Simulation summary

compound; case; method; remark; result
Ga:MgZnO₂ (Pmc2₁) at [Ga] = 6.6×10²⁰ cm⁻³, i.e. 3.12% of the Mg sites; non-SOC calculation, ordered alloy host at its undoped r2SCAN lattice constants, periodic neutral impurity array; DFT-r2SCAN; the same calculation in HSE06 missed its lab check; "optical mass for E ∥ a in the rigid-band model of the undoped crystal at matched electron density 0.429 m0; rigid-band optical effective mass of the undoped host along the b axis at the same electron density 0.448 m0; cc component of the optical mass tensor for undoped host bands rigidly filled to the same electron density 0.439 m0"
Ta_Mg-doped MgZnO₂ (Pmc21) at 6.25% site fraction, 1.3×10²¹ Ta/cm³; ordered alloy, periodic array of neutral dopants, at the undoped r2SCAN lattice, site symmetry 1, no spin-orbit coupling; TASK on r2SCAN geometries; "the same calculation in HSE06 missed its lab check; another form is close in energy, and other methods may prefer it"; "optical mass for E ∥ a in the rigid-band model of the undoped crystal at matched electron density 0.502 m0; rigid-band optical effective mass of the undoped host along the b axis at the same electron density 0.531 m0; cc component of the optical mass tensor for undoped host bands rigidly filled to the same electron density 0.513 m0"
Hf_Mg-doped MgZnO₂ (Pmc21) at 6.25% site fraction, 1.3×10²¹ Hf/cm³; non-SOC calculation, ordered alloy host at its undoped r2SCAN lattice constants, periodic neutral impurity array; DFT-r2SCAN; the same calculation in HSE06 missed its lab check; "optical mass for E ∥ a in the rigid-band model of the undoped crystal at matched electron density 0.591 m0; rigid-band optical effective mass of the undoped host along the b axis at the same electron density 0.612 m0; cc component of the optical mass tensor for undoped host bands rigidly filled to the same electron density 0.599 m0"
Sb:MgZnO₂ (Pmc2₁) at [Sb] = 6.6×10²⁰ cm⁻³, i.e. 3.12% of the Mg sites; non-SOC calculation, ordered alloy host at its undoped r2SCAN lattice constants, periodic neutral impurity array; DFT-r2SCAN; the same calculation in HSE06 missed its lab check; "optical mass for E ∥ a in the rigid-band model of the undoped crystal at matched electron density 0.429 m0; rigid-band optical effective mass of the undoped host along the b axis at the same electron density 0.448 m0; cc component of the optical mass tensor for undoped host bands rigidly filled to the same electron density 0.439 m0"
β-Ga₂O₃ (space group C2/m) doped with 6.3×10²⁰ cm⁻³ Nb substituting for 1.67% of the Ga; uncharged dopants in a regular array, each next to 6 oxygen atoms, r2SCAN lattice as before doping, mirror-only site symmetry, SOC ignored; LAK on r2SCAN geometries; "the same calculation in HSE06 missed its lab check; dopant states pin the Fermi level, so the carrier count is an estimate"; "optical mass for E ∥ a in the rigid-band model of the undoped crystal at matched electron density 0.378 m0; rigid-band optical effective mass of the undoped host along the b axis at the same electron density 0.373 m0; optical effective mass perpendicular to the ab plane of the undoped host in the rigid-band approximation at the same electron concentration 0.365 m0"